First-principles data

Q: What does GGA-PBEsol give for CuAl2-type AgIn₂ (at 2 GPa)?
A: The density of states within about 0.2 eV of the Fermi level is 0.381 states/eV per atom, the Drude plasma energy (mean over directions) is 8.292 eV, the Drude plasma energy (in the basal plane) is 8.415 eV, the Drude plasma energy (along c) is 8.039 eV, the resistivity times mean free path, ρλ (mean over directions) is 9.215 10⁻¹⁶ Ω m² and the resistivity times mean free path, ρλ (in the basal plane) is 9.043 10⁻¹⁶ Ω m².